DFT results

compound; space group; case; method; remark; e²qQ/h for ⁶⁹Ga [MHz]; net spin within the atom's Voronoi cell [electrons]
wurtzite GaN; P63mc; Fe on Ga's site next to Li on Ga's site, charge +1, spin 3, about Cs symmetry, nucleus: Ga with 4 N at 1.93 to 1.96 Å, 3.2 Å from the atom with the most spin, mean of 2 alike, the higher in isotropic coupling's size of 2 such; r²SCAN on HSE06 geometries; may be spin-contaminated; 9.87; 0.019
beta-Ga2O3; C2/m; Re on Ga's site, charge +2, spin 1, on the Ga site with 6 O at a mean 2.00 Å, about C1 symmetry, nucleus: Ga with 6 O at 1.90 to 2.18 Å, 3.14 Å from the atom with the most spin; r²SCAN on HSE06 geometries; -; 11.9; 0.013